Computed values

r2SCAN gives BaLa2FeS5 [No. 140] an a of 8.012 angstrom and a c lattice constant of 13.52 angstrom.

r2SCAN gives Na substituting for Ca in CaPt4Si2 [No. 136] (on 1 of 4 sublattice sites) an a of 7.774 angstrom, a c lattice constant of 3.785 angstrom, an average bond length at the dopant site (20 nearest neighbors) of 3.293 angstrom and a relative change in mean atomic volume of -0.502 %.

r2SCAN gives Ag substituting for In in wolframite-type InNbO4 (on 1 of 4 sublattice sites) an a of 4.845 angstrom, a lattice parameter b of 5.804 angstrom, a c lattice constant of 5.160 angstrom, an average bond length at the dopant site (6 nearest neighbors) of 2.175 angstrom and a relative change in mean atomic volume of -0.023 %.

r2SCAN predicts that Si substituting for Ga (site 1 of 4) in ordered In0.5Ga0.5P0.125Sb0.875 [No. 6] (on 1 of 8 sublattice sites) has an a of 6.246 angstrom, a lattice parameter b of 4.450 angstrom, a c lattice constant of 17.72 angstrom, an average bond length at the dopant site (4 nearest neighbors) of 2.643 angstrom and a relative change in mean atomic volume of 0.559 %.

HSE06 predicts that Ge substituting for Ta in beta-Li3TaO4 (on 1 of 4 sublattice sites) has an a of 8.468 angstrom, a lattice parameter b of 8.413 angstrom, a c lattice constant of 9.277 angstrom, an average bond length at the dopant site (6 nearest neighbors) of 1.894 angstrom and a relative change in mean atomic volume of -1.180 %.

PBEsol predicts that LaYRu2Si2 [No. 99] has an a of 4.187 angstrom and a c lattice constant of 6.776 angstrom.

r2SCAN gives Cs substituting for Ba in BaAg2In2 [Cmme] (1 in 6) an a of 6.818 angstrom, a lattice parameter b of 6.844 angstrom, a c lattice constant of 11.72 angstrom, an average bond length at the dopant site (16 nearest neighbors) of 3.813 angstrom and a relative change in mean atomic volume of 1.246 %.

HSE06 gives ordered ZnS0.5Te0.5 [No. 8] an a of 7.090 angstrom, a lattice parameter b of 4.093 angstrom and a c lattice constant of 20.27 angstrom.

r2SCAN predicts that Pd substituting for Cu (next to 3 Ga and 6 La) in LaCuGa [No. 157] (on 1 of 18 sublattice sites) has an a of 7.214 angstrom, a c lattice constant of 4.169 angstrom, an average bond length at the dopant site (9 nearest neighbors) of 2.965 angstrom and a relative change in mean atomic volume of 0.473 %.

r2SCAN gives La substituting for Sr (14-fold site) in Sr3Mg2 [No. 127] (on 1 of 24 sublattice sites) an a of 9.252 angstrom, a c lattice constant of 4.948 angstrom, an average bond length at the dopant site (14 nearest neighbors) of 4.115 angstrom and a relative change in mean atomic volume of -0.808 %.

r2SCAN gives Te substituting for Sb (site 2 of 2) in ordered LaP0.25As0.25Sb0.5 [No. 10] (on 1 of 8 sublattice sites) an a of 7.740 angstrom, a lattice parameter b of 4.470 angstrom, a c lattice constant of 7.808 angstrom, an average bond length at the dopant site (6 nearest neighbors) of 3.277 angstrom and a relative change in mean atomic volume of -0.283 %.

r2SCAN gives ZnGa2SiAs4 [I-42m] an a of 5.637 angstrom and a c lattice constant of 11.13 angstrom.

r2SCAN gives V2Ni13 [No. 2] an a of 4.281 angstrom, a lattice parameter b of 6.028 angstrom, a c lattice constant of 6.536 angstrom, a mass per unit volume of 9.007 g cm⁻³, an average nearest-neighbor distance of 2.441 angstrom and a shortest interatomic distance of 2.434 angstrom.

r2SCAN predicts that Lu substituting for La in CeLaO2 [No. 166] (on 1 of 7 sublattice sites) has an a of 3.554 angstrom, a c lattice constant of 17.39 angstrom, an average bond length at the dopant site (6 nearest neighbors) of 2.313 angstrom and a relative change in mean atomic volume of -1.807 %.

r2SCAN predicts that Ti substituting for Sc (site 1 of 2) in LaY3Sc4O12 [No. 6] (on 1 of 8 sublattice sites) has an a of 5.473 angstrom, a lattice parameter b of 7.911 angstrom, a c lattice constant of 5.744 angstrom, an average bond length at the dopant site (6 nearest neighbors) of 2.061 angstrom and a relative change in mean atomic volume of -0.771 %.

HSE06 gives Na substituting for Ag in chalcopyrite AgAlTe2 (on 1 of 8 sublattice sites) an a of 6.441 angstrom, a c lattice constant of 12.04 angstrom, an average bond length at the dopant site (4 nearest neighbors) of 2.942 angstrom and a relative change in mean atomic volume of 1.273 %.